Simulation summary

Formula, Symmetry, Method, Formation energy from the elements [eV per atom]
La47MgNi15N, No. 8, DFT-PBEsol, -0.18
Cu3Se2S, P63/mmc, r2SCAN+rVV10, -0.23
Ti3Os5Ge2, No. 127, DFT-r2SCAN, -0.16
Ba5PbBi6O17F, P1, DFT-r2SCAN, -1.92
Li4Ra3Bi4, Immm, r2SCAN+rVV10, -0.87
RhAl2Si, No. 194, DFT-r2SCAN, -0.45
pyrite-type OsTe2, -, r2SCAN+rVV10, -0.15
BaSiP2, C2/c, DFT-r2SCAN, -0.88
CsTbMnS3, No. 63, r2SCAN+rVV10, -1.84
Nb3O7, C2/m, DFT-r2SCAN, -2.86
Ca4PBr5, C2/m, r2SCAN+rVV10, -2.12
Y2Bi4S9, No. 12, HSE06+D3, -1.04
Ba2Ir3O9, No. 190, DFT-r2SCAN, -1.47
Zr5TiMo12O47Se, No. 8, r2SCAN+rVV10, -2.47
B2AsP, Pna21, DFT-r2SCAN, -0.28
BaCr4S7, No. 14, DFT-r2SCAN, -1.30